Formula; Symmetry; Case; Theory; Result
HgBeTe2; I-42d; -; r2SCAN+rVV10; volume 27.7 Å³/atom
SnBiPSe; R3m; (0001) surface; r2SCAN; surface energy 0.27 J/m2